First-principles data

When BiSbS₃ in #12 is calculated with r²SCAN, the formation energy is -0.33 eV per atom.
We ran r2SCAN+U on TlCuO in #11 and found that its formation energy is -0.62 eV per atom.
When Y₄AsSe₃ in #123 is calculated with r²SCAN, the formation energy is -1.99 eV per atom.
We ran r2SCAN+U on Cu₃(BO₃)₂ (tricopper diborate) in #175 and found that its formation energy is -1.55 eV per atom.
We ran HSE06+D3 on cubic arsenic(III) oxide and found that its formation energy is -1.19 eV per atom. In experiments on it, the formation enthalpy is -1313.9 kJ/mol (octahedral, 298 K).
We ran r²SCAN on AlB2-type zirconium boride in #191 and found that its formation energy is -1.06 eV per atom. When ZrB2 (P6/mmm) is measured, the formation enthalpy is -76 kcal/mol.
When Cu2O3 in I-4m2 is calculated with r²SCAN, the formation energy is -0.25 eV per atom.
We ran r²SCAN on Ba3Y4O9 in R-3c and found that its formation energy is -3.48 eV per atom.